HSE06-D3(BJ)//r2SCAN+rVV10 with a ωB97M-V cluster correction gives the etch step (*Si)GeBr3 + H2O(g) → *SiH + GeBr3(OH)(g) (H2O breaking the last Ge-Si back bond) on Si(111):H (1 H per top Si) (supercell cross-section 1.15 nm²) (remark: not checked against measurements) an adsorption energy before reaction (negative if bound) of -0.23 eV, a reaction energy (from the separated reactants to the separated products) of 0.71 eV, a reaction energy (from the separated reactants to the adsorbed products, before desorption) of 0.26 eV and a desorption energy of the gaseous product of 0.46 eV.